Computed values

r2SCAN meta-GGA gives DyTiSi (P4/nmm) a shear modulus of 60.1 GPa, a Young's modulus of 149 GPa, a Poisson ratio of 0.24, a density of 6.43 g/cm³, a hydrostatic bulk modulus of 94.7 GPa and a universal anisotropy index of 0.71.

r2SCAN meta-GGA predicts that NdPtSn (No. 62) has a shear modulus of 45.3 GPa, a Young's modulus of 119 GPa, a Poisson ratio of 0.32, a density of 10.9 g/cm³, a hydrostatic bulk modulus of 108 GPa and a universal anisotropy index of 0.29.

r2SCAN+U+rVV10 gives FeBr3 (No. 148) a shear modulus of 11.1 GPa, a Young's modulus of 27.7 GPa, a Poisson ratio of 0.25, a density of 4.47 g/cm³, a hydrostatic bulk modulus of 17.2 GPa and a universal anisotropy index of 2.0. Measurements on it find a density of 4.5 g/cm³ (hexagonal).

r2SCAN meta-GGA predicts that HfRhCu (No. 63) has a shear modulus of 56.9 GPa, a Young's modulus of 154 GPa, a Poisson ratio of 0.36, a density of 12.1 g/cm³, a hydrostatic bulk modulus of 178 GPa and a universal anisotropy index of 0.23.